Computed values

Compound  Space group  Method  Calculated least direct gap [eV]
Li2 Pt1 S2  Immm, no. 71  HSE06  2.62